Calculated properties

Q: What does PET-OMat-S (machine-learned potential) give for a (10$\bar{1}$0)-oriented hexagonal Y$_3$IrNi$_2$Al$_3$ surface (No. 189) (slab thickness = 6.0 Å)?
A: The surface formation energy is 1.28 J/m2.

Task: estimate the DFT (PBEsol) result for the (110) surface of La2H5 (I41/amd) (9.7 Å film).
Answer: D(E) averaged from about 0.2 eV below to about 0.2 eV above E$_F$ 0.265 states/eV per atom

Task: estimate the hybrid DFT (HSE06) result for Ni substituting for Pt (site 1 of 5) in VPt14Zn (P4/mmm) (1 in 28) (remark: doubtful: it includes the strain energy of another functional's geometry).
Answer: substitution energy E$_{sub}$ -1.34 eV

Task: estimate the DFT (r2SCAN) result for a neutral vacant Cu site (Va$_\text{Cu}$) in trigonal NiCuAl$_4$ (No. 164) (24-atom cell, μ$_i$ = μ$_i$(pure element)).
Answer: defect formation energy 1.01 eV

Task: estimate the DFT (PBEsol) result for a (110)-oriented tetragonal ordered CdSe$_{0.5}$Te$_{0.5}$ surface (No. 122) (slab thickness = 6.7 Å).
Answer: electron affinity 3.98 eV

Q: What does DFT (PBEsol) give for a two-dimensional crystal of ScSb$_3$Se$_4$Te$_2$ (remark: doubtful)?
A: The E$_{vac}$ − E$_{VBM}$ is 5.59 eV.

Q: What does r²SCAN+rVV10 give for orthorhombic CuAlSnSe$_4$ (No. 74)?
A: The calculated largest energy gap near the Fermi level is 0.346 eV and the calculated energy separation between the highest filled and lowest empty states is 0.346 eV.
When CuAlSnSe4 (tetragonal) is measured, the band gap is 1.9 eV.

Q: What does DFT (r2SCAN) give for the (001) surface of Mg5Pt6In (Immm) (6.3 Å film)?
A: The average nearest-neighbour interatomic distance is 2.692 Å, the height difference between the highest and lowest nuclei in the film is 4.604 Å and the closest atom–atom distance is 2.610 Å.